First-principles data

compound  case  theory  remark  result
chlorinated α-Al2O3(0001) with 5.1 terminal Cl/nm² and 5.1 bridging OH/nm²  reaction O-H* + SiH(NMe2)3 → O-SiH(NMe2)2* + HNMe2 (first ligand exchange), surface cell area 1.37 nm²  HSE06-D3(BJ)//r2SCAN+rVV10  r2SCAN+rVV10 missed its lab check on barriers; the path ends above the lowest product, and the step's own rise may be far lower  overall activation energy, largest rise from any state to a later one, with desorption included 2.88 eV
clean β-Mo2N(001) surface  etch step *Mo + *NH2 + HF(g) → *Mo-F + NH3(g) (HF turning NH2 into NH3; once the site has reacted with 2 HF), surface unit cell of 1.44 nm²  rev-vdW-DF2//r2SCAN+rVV10  not checked against measurements; a barrierless path may exist; a better way to the gas may need less; a higher saddle may lie on the way; its electronic state is in doubt; r2SCAN+rVV10's magnetism here may be an artefact; the surface is metastable, as it has a lower form  overall energy barrier, desorption included (largest energy rise from any state to any later state) 1.79 eV
C migration (inward) at ZrSi2(021) (Si termination)  c < a < b setting, C at 1.6 nm⁻², most stable surface site → most stable subsurface site ≤ 2.58 Å deep  RPBE on rescaled rev-vdW-DF2 geometries  not checked against measurements  overall electronic energy barrier (w/o ZPVE) 1.65 eV
inward diffusion of Cl at the Si-terminated hexagonal MoSi2(10-11) surface  1.4 Cl atoms/nm², from its most stable site on the surface to that up to 2.15 Å deep  rev-vdW-DF2  not checked against measurements; a lower route may have been missed; the saddle leads to a state with a displaced host atom  overall electronic energy barrier (w/o ZPVE) 7.59 eV; zero-point energy correction to the barrier 0.02 eV; pre-exponential factor at 300 °C 1.2e+12 s⁻¹
B diffusion into the W(100) surface  1.2 B nm⁻², initial state: lowest-energy site ≤ 2.15 Å deep, final state: lowest-energy site 2.15–4.3 Å deep  RPBE on rescaled rev-vdW-DF2 geometries  not checked against measurements; a host atom moved far off its site; a lower route may have been missed  overall electronic energy barrier (w/o ZPVE) 3.24 eV
SiO2(101) (α-cristobalite, 4.9 single silanols/nm²)  reaction O-Ta(NtBu)(NEtMe)2* + H2O → O-Ta(NtBu)(NEtMe)(OH)* + HNEtMe (co-reactant's ligand exchange; following O-H* + Ta(NtBu)(NEtMe)3 → O-Ta(NtBu)(NEtMe)2* + HNEtMe; the grafted Ta is bonded to one O of the surface), 1.63 nm² surface cell  r2SCAN+rVV10  this method missed its lab check on barriers; a higher saddle may lie on the way; a lower path may exist; the path ends above the lowest product, and the step's own rise may be far lower; the reference surface relaxed to a lower form  overall activation energy (maximum energy increase from any state to any later state, including desorption) 1.01 eV
fluorinated beta-Ga2O3(010), 11.6 F/nm²  ligand transfer F* + SiF3Cl → Cl* + SiF4, which hands Cl to a top Ga atom (originally bonded to 3 F and 2 O), surface unit cell of 1.37 nm²  HSE06-D3(BJ)//r2SCAN+rVV10  r2SCAN+rVV10 missed its lab check on barriers; a more strongly bound state lies off this path; includes a rearrangement after desorption; the barrier may be largely the molecule's release from another site; the surface is metastable, as it has a lower form  overall energy barrier, desorption included (largest energy rise from any state to any later state) 0.48 eV
Si(110), with one H on each top Si atom  etch step (*Si)(*SiH)2Si• + ClF3(g) → (*Si)(*SiH)2SiF + ClF2(g) (the dangling bond taking F from ClF3), 1.25 nm² cell  r2SCAN+rVV10  this method missed its lab check on barriers; a structure isn't fully relaxed; no saddle was found; other bonds change too; semilocal DFT tends to lower or remove radicals' barriers  overall activation energy (maximum energy rise from any state to any later state, desorption included) 2.55 eV